DFT results

Compound	Space group	Case	Method	Volume [Å³ per atom]
Al2B5N6P	R3m	+1.5% biaxial strain in the (0001) plane	HSE06	8.1
Ga4InAgS4Se4	P-42m	-	PET-OMat-S (machine-learned potential)	25.0